At the HSE12s level, a (10$\bar{1}$0)-oriented surface of ZrTaCSn in P$\bar{3}$m1 (11.4 Å slab) shows a theoretical band-gap energy of 0.00 eV.